compound; symmetry; system; theory; result
triclinic ordered MgAs₀.₅P₃.₅; P1, No. 1; -1% biaxial strain in the (001) plane; r²SCAN; "strain energy 1.525 meV per atom; average in-plane normal stress (+ tensile, − compressive) -1.224 GPa"
trigonal BeZnSe₂; P3m1, No. 156; -3% uniaxial strain along [0001]; PET-MAD-S 1.6 (machine-learned potential); "strain energy 8.150 meV per atom; axial stress under uniaxial loading (tensile positive) -4.366 GPa"